Simulation summary

## CdSn4Se5 (space group #139)
r²SCAN+SOC results
DOS near E_F (about ±0.2 eV): 0.034 states/eV per atom

## RbK2PtO4 (space group #119), (100) face, 12.7 Å thick layer
WC results
DOS near E_F (about ±0.2 eV): 1.563 states/eV per atom